DFT results

initially bare Ru(10-10), after adsorbing 17.4 S per nm², 0.92 nm² cell by r2SCAN+rVV10 (remark: a rebuilt layer, which a real surface needn't reach; from a provisional projection; r2SCAN+rVV10's magnetism here may be an artefact) → average ICOHP of the intact Ru–Ru back bonds before surface modification, for a lifted surface Ru that binds 4 added S -1.53 eV, bond-averaged ICOHP of the back bonds to Ru left intact by the modification (modified surface, outwardly displaced surface Ru bound to 4 added S) -0.72 eV
bare (110) face of InP, O atom (in O3Ru; bonded to Ru, and to In of the surface) of reacted RuO4 (split into O3Ru (on In and P) and O (on In and P)), adsorbate coverage of 0.68 per nm² by r2SCAN ΔSCF on r2SCAN+rVV10 geometries (remark: not checked against measurements; other products may be lower; less sure, as electrons probably drifted into a level that the hole pulls down) → chemical shift ΔE_b of the oxygen 1s binding energy relative to oxygen bonded to ruthenium in RuO4 vapour -4.25 eV, final-state term of ΔBE(O 1s) vs. gas-phase RuO4 (reference O bonded to Ru) -2.73 eV
tungsten disilicide [I4/mmm, No. 139], sulfur trapped by the tungsten vacancy by r2SCAN (remark: not checked against measurements) → log₁₀ c_v for 50% S trapping at 100 °C (c_v in vacancies per host atom) -70.0, log₁₀ c_v for 50% S trapping at 400 °C (c_v in vacancies per host atom) -39.2, log₁₀ c_v for 50% S trapping at 800 °C (c_v in vacancies per host atom) -24.9
Co atom dissolved interstitially in amorphous Al2SiO5, q = 0, cell-to-cell mean by r2SCAN (remark: not checked against measurements; a learned potential made the glass; an electronic state is unsure) → migration barrier over 10 Å from the lowest-energy site 1.67 eV
4H-silicon carbide, boron–magnesium complex (B_{C}–Mg_{Si}), 4H polytype, charge 0, spin 1/2, on the hexagonal site of Si and the quasi-cubic site of C, about C1 symmetry, nucleus: B with 3 Si at 1.93 Å and 1 Mg at 2.29 Å, part of the defect, 3.6 Å from the atom with the most spin by r2SCAN on HSE06 geometries (remark: this charge is never the stable one; in a test radical the isotropic part was over 25% off the all-electron value) → isotropic component of the boron-11 hyperfine interaction -0.25 MHz, dipolar hyperfine coupling T of ¹¹B (A∥ = a_iso + 2T) 3.01 MHz
monoclinic zirconia, hafnium–oxygen complex (Hf_{Zr}–O_{i}), charge +1, spin 1/2, about C1 symmetry, nucleus: Hf with 8 O at 2.04 to 2.81 Å, part of the defect, 2.81 Å from the atom with the most spin by r2SCAN on HSE06 geometries (remark: this charge is never the stable one; the isotropic part lacks core polarization) → ¹⁷⁷Hf Fermi contact hyperfine interaction 5.81 MHz, ¹⁷⁷Hf anisotropic hyperfine parameter b (A∥ = a + 2b) 2.19 MHz
α-cristobalite SiO2(101) with 4.9 single silanols per nm², band of the O-H stretch of weakly hydrogen-bonded OH bonded to Hf and Si (one mode per cell) at the reacting site after the step Si-O-H* + HfCl4 → Si-O-HfCl3* + HCl (earlier: SiCl4 binds at O-H and loses Cl as HCl, then H2O replaces the grafted group's Cl with OH, releasing HCl (three times)), 1.6 nm² cell by rev-vdW-DF2 (remark: not checked against measurements; the product may have lower forms) → infrared intensity per cell for polarization perpendicular to the surface 71 km/mol
amorphous In-Zn mixed oxide with a molar In-to-Zn ratio of 1:2, Zn atom (bonded to 4 O; 3.79 Å from the defect) at an O vacancy (charge +2; the missing O was bonded to 1 In and 3 Zn; nearest metals Zn at 2.0 Å, Zn at 2.1 Å, Zn at 2.5 Å, In at 2.8 Å and In at 2.9 Å) by r2SCAN (remark: such values missed their lab check; a learned potential made the glass; includes a lasting rearrangement of the glass) → C_Q (e²qQ/h) of ⁶⁷Zn -18.1 MHz, electric-field-gradient (EFG) asymmetry η 0.08
bulk diffusion of Si in fcc Ir by r2SCAN (remark: this method missed its lab check) → migration energy of the Si–vacancy pair on Ir sites 1.70 eV
the aqueous cleavage of the Si-O bond of Si(OH)F2-OSiH3 (a cluster model of SiO2) by HF with H3PO4, 3 further explicit waters, etchant at 1 mol/L, its parts already together, associative path by ωB97M-V/C-PCM//B3LYP-D4 (remark: this method missed its lab check; the change with temperature is unreliable) → log10 of the reaction rate per bond in 1/s from the Eyring equation at 80 °C with the preassociated etchant complex at 1 M 2.7, log10 of the reaction rate per bond in 1/s from the Eyring equation at 160 °C with the preassociated etchant complex at 1 M 2.6
the N-terminated rock-salt TaN(111) / hcp Ru(0001) junction, listed from the bottom up, matched at 3:4 surface cells, strained by up to 0.2%, each crystal's close-packed rows turned from the last one's by 30° by r2SCAN (remark: an idealized interface; a layer is distorted or partly rebuilt) → net Q_Bader/A of the bottom TaN 3.7 e/nm², electrons lost per unit area by the upper Ru (Bader analysis, negative if gained) -3.7 e/nm²
Si(100)-(2×1), with one Cl on each dimer atom, etch step (*O)2(*SiCl)SiCl + Cl(g) → (*O)2SiCl2 + *SiCl• (Cl• breaking the Si-Si dimer bond; O inserted in two of its back bonds), 1.18 nm² cell by r2SCAN+rVV10 (remark: this method missed its lab check on barriers; a lower path may exist; semilocal DFT tends to lower or remove radicals' barriers; without the halogen atom's spin-orbit coupling) → energy of the transition state relative to the isolated reactants 0.05 eV